- the reaction cyclo[CH2CH2CH2CH2CH]* → cyclo[CH2CH2CH2CHCH]* + H* on Mo/Si-terminated tetragonal MoSi2(110): rev-vdW-DF2 (remark: this method missed its lab check; only an estimate, as no saddle converged) activation barrier from the adsorbed reactant 0.50 eV